1. FeAsSe (space group P2_1/c, No. 14): r2SCAN average distance from Se to its 4 nearest neighbors 2.450 angstrom
2. Cs4Na2Li2Te3Se (space group Fmm2, No. 42): PBEsol average distance from Se to its 4 nearest neighbors 2.844 angstrom
3. Pd10Sn2Te3Se (space group Amm2): r2SCAN+D3(BJ) average distance from Se to its 4 nearest neighbors 2.503 angstrom
4. Mg4Cd6Se3STe6 (space group C2, No. 5): HSE06 average distance from Se to its 4 nearest neighbors 2.685 angstrom, average distance from S to its 4 nearest neighbors 2.593 angstrom
5. Li4Ga4S4Te3Se (space group P1): HSE06 average distance from Se to its 4 nearest neighbors 2.531 angstrom
6. Sc2Zr2SeS5 (space group Pm): r2SCAN average distance from Se to its 4 nearest neighbors 2.712 angstrom, average distance from S to its 4 nearest neighbors 2.598 angstrom